Al1 Ca1 Ga1 Te4 (#40) | PET-OMat-S (machine-learned potential) | V/N 32.4 Å³ per atom
ordered Si1.5Ge0.5C (#119), +3% biaxial strain in the (100) plane | DFT (PBEsol) | V/N 13.3 Å³ per atom